We ran r²SCAN on TmOF in P2₁/c and found that its lattice thermal conductivity along a at 300 K by the Boltzmann equation in r2SCAN is 6.24 W/(m K), its lattice thermal conductivity along b at 300 K by the Boltzmann equation in r2SCAN is 8.23 W/(m K), its lattice thermal conductivity along c at 300 K by the Boltzmann equation in r2SCAN is 9.86 W/(m K), its free path beyond which half of the heat is carried at 300 K by the Boltzmann equation in r2SCAN is 34.4 nm, its mean lattice thermal conductivity with one isotope of each element at 300 K by the Boltzmann equation in r2SCAN is 8.20 W/(m K) and its share of the heat-carrying phonons' scattering that is by four-phonon collisions at 300 K by the Boltzmann equation in r2SCAN is 6.6 %.
When CaCd₂O₃ in Immm is calculated with r²SCAN, the lattice thermal conductivity along a at 300 K by the Boltzmann equation in r2SCAN is 9.54 W/(m K), the lattice thermal conductivity along b at 300 K by the Boltzmann equation in r2SCAN is 8.79 W/(m K), the lattice thermal conductivity along c at 300 K by the Boltzmann equation in r2SCAN is 7.98 W/(m K), the free path beyond which half of the heat is carried at 300 K by the Boltzmann equation in r2SCAN is 131.4 nm, the mean lattice thermal conductivity with one isotope of each element at 300 K by the Boltzmann equation in r2SCAN is 8.85 W/(m K) and the share of the heat-carrying phonons' scattering that is by four-phonon collisions at 300 K by the Boltzmann equation in r2SCAN is 14.7 %.
We ran r2SCAN+rVV10 on Hg₂CdZnS₄ in I4̄2m and found that its lattice thermal conductivity along a at 300 K by the Boltzmann equation in r2SCAN is 1.23 W/(m K), its lattice thermal conductivity along b at 300 K by the Boltzmann equation in r2SCAN is 1.23 W/(m K), its lattice thermal conductivity along c at 300 K by the Boltzmann equation in r2SCAN is 0.67 W/(m K), its free path beyond which half of the heat is carried at 300 K by the Boltzmann equation in r2SCAN is 6.6 nm, its mean lattice thermal conductivity with one isotope of each element at 300 K by the Boltzmann equation in r2SCAN is 1.06 W/(m K) and its share of the heat-carrying phonons' scattering that is by four-phonon collisions at 300 K by the Boltzmann equation in r2SCAN is 39.0 %.
We ran r²SCAN on MgFe₂PdO₆ in R3 (remark: without scattering by spins) and found that its lattice thermal conductivity along a at 300 K by the Boltzmann equation in r2SCAN is 10.31 W/(m K), its lattice thermal conductivity along b at 300 K by the Boltzmann equation in r2SCAN is 10.31 W/(m K), its lattice thermal conductivity along c at 300 K by the Boltzmann equation in r2SCAN is 11.44 W/(m K), its mean lattice thermal conductivity with one isotope of each element at 300 K by the Boltzmann equation in r2SCAN is 10.76 W/(m K) and its lattice thermal conductivity in its best direction at 300 K by the Boltzmann equation in r2SCAN is 11.44 W/(m K).
We ran r²SCAN on Cu₂CdSiSe₃S in Cm and found that its lattice thermal conductivity along a at 300 K by the Boltzmann equation in r2SCAN is 3.49 W/(m K), its lattice thermal conductivity along b at 300 K by the Boltzmann equation in r2SCAN is 3.28 W/(m K), its lattice thermal conductivity along c at 300 K by the Boltzmann equation in r2SCAN is 3.14 W/(m K), its free path beyond which half of the heat is carried at 300 K by the Boltzmann equation in r2SCAN is 141.0 nm, its mean lattice thermal conductivity with one isotope of each element at 300 K by the Boltzmann equation in r2SCAN is 3.26 W/(m K) and its share of the heat-carrying phonons' scattering that is by four-phonon collisions at 300 K by the Boltzmann equation in r2SCAN is 14.5 %.
We ran r2SCAN+rVV10 on Ga4SbP3 in Amm2 and found that its lattice thermal conductivity along a at 300 K by the Boltzmann equation in r2SCAN is 33.24 W/(m K), its lattice thermal conductivity along b at 300 K by the Boltzmann equation in r2SCAN is 26.48 W/(m K), its lattice thermal conductivity along c at 300 K by the Boltzmann equation in r2SCAN is 24.95 W/(m K), its free path beyond which half of the heat is carried at 300 K by the Boltzmann equation in r2SCAN is 225.5 nm, its mean lattice thermal conductivity with one isotope of each element at 300 K by the Boltzmann equation in r2SCAN is 29.24 W/(m K) and its share of the heat-carrying phonons' scattering that is by four-phonon collisions at 300 K by the Boltzmann equation in r2SCAN is 12.0 %.
When NaZnAs in P4/nmm is calculated with r²SCAN, the lattice thermal conductivity along a at 300 K by the Boltzmann equation in r2SCAN is 3.09 W/(m K), the lattice thermal conductivity along b at 300 K by the Boltzmann equation in r2SCAN is 3.09 W/(m K), the lattice thermal conductivity along c at 300 K by the Boltzmann equation in r2SCAN is 1.70 W/(m K), the free path beyond which half of the heat is carried at 300 K by the Boltzmann equation in r2SCAN is 7.9 nm, the mean lattice thermal conductivity with one isotope of each element at 300 K by the Boltzmann equation in r2SCAN is 2.64 W/(m K) and the share of the heat-carrying phonons' scattering that is by four-phonon collisions in r2SCAN at 300 K is 11.1 %.
When MgHgSi₂As₄ in I4̄ is calculated with r²SCAN, the lattice thermal conductivity along a at 300 K by the Boltzmann equation in r2SCAN is 3.85 W/(m K), the lattice thermal conductivity along b at 300 K by the Boltzmann equation in r2SCAN is 3.85 W/(m K), the lattice thermal conductivity along c at 300 K by the Boltzmann equation in r2SCAN is 3.07 W/(m K), the free path beyond which half of the heat is carried at 300 K by the Boltzmann equation in r2SCAN is 62.1 nm, the mean lattice thermal conductivity with one isotope of each element at 300 K by the Boltzmann equation in r2SCAN is 3.64 W/(m K) and the share of the heat-carrying phonons' scattering that is by four-phonon collisions at 300 K by the Boltzmann equation in r2SCAN is 22.2 %.
When Ba5In4Te4S7 in Imm2 is calculated with r²SCAN, the lattice thermal conductivity along a at 300 K by the Boltzmann equation in r2SCAN is 1.94 W/(m K), the lattice thermal conductivity along b at 300 K by the Boltzmann equation in r2SCAN is 0.65 W/(m K), the lattice thermal conductivity along c at 300 K by the Boltzmann equation in r2SCAN is 0.88 W/(m K), the free path beyond which half of the heat is carried at 300 K by the Boltzmann equation in r2SCAN is 15.0 nm, the mean lattice thermal conductivity with one isotope of each element at 300 K by the Boltzmann equation in r2SCAN is 1.17 W/(m K) and the share of the heat-carrying phonons' scattering that is by four-phonon collisions at 300 K by the Boltzmann equation in r2SCAN is 13.0 %.
We ran r2SCAN+rVV10 on La₃GaSe₆ in Cmc2₁ and found that its lattice thermal conductivity along a at 300 K by the Boltzmann equation in r2SCAN is 2.19 W/(m K), its lattice thermal conductivity along b at 300 K by the Boltzmann equation in r2SCAN is 1.86 W/(m K), its lattice thermal conductivity along c at 300 K by the Boltzmann equation in r2SCAN is 2.35 W/(m K), its free path beyond which half of the heat is carried at 300 K by the Boltzmann equation in r2SCAN is 53.8 nm, its mean lattice thermal conductivity with one isotope of each element at 300 K by the Boltzmann equation in r2SCAN is 2.15 W/(m K) and its share of the heat-carrying phonons' scattering that is by four-phonon collisions at 300 K by the Boltzmann equation in r2SCAN is 4.6 %.
When Zn2SiS4 in I-42m is calculated with r²SCAN, the lattice thermal conductivity along a at 300 K by the Boltzmann equation in r2SCAN is 11.76 W/(m K), the lattice thermal conductivity along b at 300 K by the Boltzmann equation in r2SCAN is 11.76 W/(m K), the lattice thermal conductivity along c at 300 K by the Boltzmann equation in r2SCAN is 16.40 W/(m K), the free path beyond which half of the heat is carried at 300 K by the Boltzmann equation in r2SCAN is 176.3 nm, the mean lattice thermal conductivity with one isotope of each element at 300 K by the Boltzmann equation in r2SCAN is 13.85 W/(m K) and the share of the heat-carrying phonons' scattering that is by four-phonon collisions at 300 K by the Boltzmann equation in r2SCAN is 10.7 %.
We ran r²SCAN on BiSc(PO₄)₂ in I4̄m2 and found that its lattice thermal conductivity along a at 300 K by the Boltzmann equation in r2SCAN is 3.10 W/(m K), its lattice thermal conductivity along b at 300 K by the Boltzmann equation in r2SCAN is 3.10 W/(m K), its lattice thermal conductivity along c at 300 K by the Boltzmann equation in r2SCAN is 4.41 W/(m K), its free path beyond which half of the heat is carried at 300 K by the Boltzmann equation in r2SCAN is 13.0 nm, its mean lattice thermal conductivity with one isotope of each element at 300 K by the Boltzmann equation in r2SCAN is 3.55 W/(m K) and its share of the heat-carrying phonons' scattering that is by four-phonon collisions at 300 K by the Boltzmann equation in r2SCAN is 8.7 %.
We ran r²SCAN on CsSmCdS₃ in Cmcm and found that its lattice thermal conductivity along a at 300 K by the Boltzmann equation in r2SCAN is 1.91 W/(m K), its lattice thermal conductivity along b at 300 K by the Boltzmann equation in r2SCAN is 0.46 W/(m K), its lattice thermal conductivity along c at 300 K by the Boltzmann equation in r2SCAN is 1.20 W/(m K), its free path beyond which half of the heat is carried at 300 K by the Boltzmann equation in r2SCAN is 7.5 nm, its mean lattice thermal conductivity with one isotope of each element at 300 K by the Boltzmann equation in r2SCAN is 1.21 W/(m K) and its share of the heat-carrying phonons' scattering that is by four-phonon collisions at 300 K by the Boltzmann equation in r2SCAN is 17.7 %.
When BiSbTe₃ in R3m is calculated with r2SCAN+rVV10, the lattice thermal conductivity along a at 300 K by the Boltzmann equation in r2SCAN is 1.85 W/(m K), the lattice thermal conductivity along b at 300 K by the Boltzmann equation in r2SCAN is 1.85 W/(m K), the lattice thermal conductivity along c at 300 K by the Boltzmann equation in r2SCAN is 0.62 W/(m K), the free path beyond which half of the heat is carried at 300 K by the Boltzmann equation in r2SCAN is 21.0 nm, the mean lattice thermal conductivity with one isotope of each element at 300 K by the Boltzmann equation in r2SCAN is 1.45 W/(m K) and the share of the heat-carrying phonons' scattering that is by four-phonon collisions at 300 K by the Boltzmann equation in r2SCAN is 8.2 %. Experiment gives BiSbTe3 (R-3m) a thermal conductivity of 0.6 W/(m K) (single crystal, in the basal plane, 298 K, lattice part, p-type) and a thermal conductivity of 1 W/(m K) (lattice part, p-type).
We ran r2SCAN+rVV10 on stannite Cu2ZnSiTe4 in I-42m and found that its lattice thermal conductivity along a at 300 K by the Boltzmann equation in r2SCAN is 10.02 W/(m K), its lattice thermal conductivity along b at 300 K by the Boltzmann equation in r2SCAN is 10.02 W/(m K), its lattice thermal conductivity along c at 300 K by the Boltzmann equation in r2SCAN is 8.03 W/(m K), its free path beyond which half of the heat is carried at 300 K by the Boltzmann equation in r2SCAN is 154.6 nm, its mean lattice thermal conductivity with one isotope of each element at 300 K by the Boltzmann equation in r2SCAN is 9.60 W/(m K) and its share of the heat-carrying phonons' scattering that is by four-phonon collisions at 300 K by the Boltzmann equation in r2SCAN is 17.0 %.
We ran r²SCAN on In₂Se₂S in I4₁md and found that its lattice thermal conductivity along a at 300 K by the Boltzmann equation in r2SCAN is 1.32 W/(m K), its lattice thermal conductivity along b at 300 K by the Boltzmann equation in r2SCAN is 1.32 W/(m K), its lattice thermal conductivity along c at 300 K by the Boltzmann equation in r2SCAN is 1.08 W/(m K), its free path beyond which half of the heat is carried at 300 K by the Boltzmann equation in r2SCAN is 36.1 nm, its mean lattice thermal conductivity with one isotope of each element at 300 K by the Boltzmann equation in r2SCAN is 1.24 W/(m K) and its share of the heat-carrying phonons' scattering that is by four-phonon collisions at 300 K by the Boltzmann equation in r2SCAN is 40.2 %.